First-principles data

Cd2SSe (space group Cm), Cm site ordering, fraction of unlike pairs = 50% | PBEsol (remark: doubtful: it includes the strain energy of another functional's geometry) | energy relative to the Cm order with 44% unlike pairs -1.032 meV/atom